DFT results

1. hexagonal Li<sub>8</sub>GeO<sub>6</sub> (space group #185): r2SCAN meta-GGA vib. free energy (50 K) 80 meV per atom, vib. free energy (100 K) 79 meV per atom, vib. free energy (200 K) 74 meV per atom, vib. free energy (298 K) 63 meV per atom, vib. free energy (600 K) -4 meV per atom, vib. free energy (1000 K) -147 meV per atom
2. triclinic MnP<sub>2</sub>O<sub>7</sub> (space group #2): r²SCAN+U phonon cutoff frequency 1229 cm^-1, mean vibrational frequency 537 cm^-1, Debye characteristic temperature from the first moment of the phonon spectrum 1031 K, largest phonon band gap 126 cm^-1, ZPVE 99.9 meV per atom, specific heat at constant volume at 298 K 0.666 kJ/(kg K)
3. rhombohedral KTmS<sub>2</sub> (space group #166): r2SCAN meta-GGA max. polar LO freq. 303 cm^-1
4. orthorhombic Zn(NH<sub>3</sub>)CO<sub>3</sub> (space group #33): r²SCAN and r²SCAN+rVV10 low-frequency dielectric constant 5
5. Sc2P3N7 (space group P-421m), electrons: HSE06+SOC Seebeck coefficient S at T = 900 K and doping concentration 1e+18 cm⁻³ -640 uV/K, Seebeck coefficient S at T = 900 K and doping concentration 1e+19 cm⁻³ -442 uV/K, Seebeck coefficient S at T = 900 K and doping concentration 1e+20 cm⁻³ -249 uV/K, Seebeck coefficient S at T = 900 K and doping concentration 1e+21 cm⁻³ -87 uV/K
6. MnScInS4 (space group Imma), at 300 K: r2SCAN meta-GGA phononic part of the thermal conductivity for heat flow along the crystallographic a axis 5.2 W/(m K), lattice thermal conductivity κ<sub>l</sub> in the b direction 5.8 W/(m K), lattice thermal conductivity along the c axis 5.0 W/(m K)
7. Hg2CdTe2Se (space group Cmc21): r²SCAN+SOC (remark: The undoped crystal's own electrons and holes change the coefficient by 10 μV/K or more up to 10¹⁹ per cm³ at 300 K, up to 10²⁰ at 600 K and up to 10²⁰ at 900 K, and the second set's often at heavier doping and lower temperature too. Those values, of which some even have their sign reversed, hang on the gap, and on giving electrons and holes the same relaxation time. r2SCAN can close a real gap. HSE06 gives these bands a gap of 0.25 eV) S<sub>undoped</sub>(300 K) with DOS scattering -57 uV/K, S<sub>undoped</sub>(600 K) with DOS scattering -38 uV/K, S<sub>undoped</sub>(900 K) with DOS scattering -35 uV/K
8. Ge-III, T/K = 300: r2SCAN meta-GGA 3rd-order/2nd-order force ratio in percent for thermal displacements with classical statistics 17, percentage contribution of four-phonon processes to the scattering of heat-carrying phonons 6, percentage of lattice thermal conductivity from wave-like tunnelling 0.00